DFT results

[LAK] Re3N (P-6m2), r2SCAN structure: Fermi velocity averaged over the Fermi surface = 6.85 ×10⁵ m/s
[PBEsol] Lu3SnC (Pm-3m, No. 221), geometry optimized at the r²SCAN level: Fermi velocity averaged over the Fermi surface = 4.81 ×10⁵ m/s